Calculated properties

a 6-atom Pd cluster on bare rutile TiO2(110), unreacted with the surface by HSE06+D3(BJ)//r2SCAN+rVV10 (remark: the same calculation in r2SCAN+rVV10 missed its lab check; depends on the slab's thickness) => total energy difference, heaped or upright configuration minus flat-lying configuration -0.82 eV
3-atom Sb cluster on TiN(111) terminated by a complete F layer at the positions of the next N layer, unreacted with the surface by r2SCAN+rVV10 (remark: this method missed its lab check; an idealized termination) => total energy difference, heaped or upright configuration minus flat-lying configuration 0.05 eV
a 4-atom Nb cluster on bare AlN(10-10), unreacted with the surface by GGA-PBEsol (remark: the same calculation in r2SCAN+rVV10 missed its lab check; the flat form isn't level) => total energy difference, heaped or upright configuration minus flat-lying configuration 1.05 eV
6-atom Ag cluster on hydroxylated monoclinic HfO₂(-111), with 2.3 terminal OH and 2.3 bridging OH per nm², unreacted with the surface by HSE06+D3(BJ)//r2SCAN+rVV10 (remark: the same calculation in r2SCAN+rVV10 missed its lab check) => total energy difference, heaped or upright configuration minus flat-lying configuration -0.24 eV
Zn4 cluster adsorbed on clean InP(110), unreacted with the surface by r2SCAN+rVV10 (remark: this method missed its lab check; the heaped form may be barely stable, or a saddle; the flat form isn't level) => total energy difference, heaped or upright configuration minus flat-lying configuration 0.65 eV
a 6-atom Au cluster on bare RuO2(110), unreacted with the surface by GGA-PBEsol (remark: the same calculation in r2SCAN+rVV10 missed its lab check; the slab's magnetism may be an artefact) => total energy difference, heaped or upright configuration minus flat-lying configuration -0.18 eV
2-atom Pt cluster on β-Si₃N₄(10-10) with 4.5 NH₂ and 4.5 NH per nm², unreacted with the surface by GGA-PBEsol (remark: the same calculation in r2SCAN+rVV10 missed its lab check; may include a change of the surface itself; an atom lies within the surface; a lower flat form between the capping groups may have been missed) => total energy difference, heaped or upright configuration minus flat-lying configuration 0.03 eV
Mg6 cluster adsorbed on clean TiC(100), unreacted with the surface by r2SCAN+rVV10 (remark: this method missed its lab check; a larger cell may hold a lower, longer shape) => total energy difference, heaped or upright configuration minus flat-lying configuration 0.74 eV